First-principles data

DFT (PBE) run on Ga (010) surface in #64, film thickness 7.7 Å finished: mean distance to the nearest neighbour = 2.679 Å, distance between the film's outermost nuclei = 5.625 Å, shortest distance between two atoms = 2.609 Å
DFT (PBEsol) run on Cu, (0001) film, thickness of about 14 Å, with substitution of the outermost Cu by Ag finished: mean distance to the nearest neighbour = 2.516 Å, height between the outermost atoms = 12.88 Å, distance from a replaced site to the nearest atom of the rest of the film = 2.759 Å
DFT (PBE) run on Pb₄S₂Se₃Sn (11-20) surface in #166, film thickness 8.6 Å finished: mean distance to the nearest neighbour = 2.781 Å, distance between the film's outermost nuclei = 6.531 Å, shortest distance between two atoms = 2.751 Å
PBE+D3(BJ) run on ordered GaTe₀.₅Se₀.₅ in #156, sheet, 3 ML finished: mean distance to the nearest neighbour = 2.513 Å, height between the outermost atoms = 21.04 Å, mean spacing of the layers = 8.073 Å
DFT (PBEsol) run on C₂SiTi (11-20) surface in #160, film thickness 7.9 Å finished: mean distance to the nearest neighbour = 1.889 Å, distance between the film's outermost nuclei = 6.585 Å, shortest distance between two atoms = 1.806 Å
DFT (PBE) run on PdSn₄ (001) surface in #68, film thickness 13.1 Å finished: mean distance to the nearest neighbour = 2.741 Å, distance between the film's outermost nuclei = 11.71 Å, shortest distance between two atoms = 2.678 Å
DFT (PBE) run on MoNbW₂ (010) surface in #44, film thickness 9.1 Å finished: mean distance to the nearest neighbour = 2.710 Å, distance between the film's outermost nuclei = 6.851 Å, shortest distance between two atoms = 2.673 Å
DFT (PBE) run on Si5GeP6, sheet finished: mean distance to the nearest neighbour = 2.286 Å, height between the outermost atoms = 4.812 Å, lattice constant a = 3.550 Å, lattice constant b = 20.66 Å, mean distance from Ge to its 4 nearest neighbours = 2.364 Å, mean distance from Si to its 4 nearest neighbours = 2.308 Å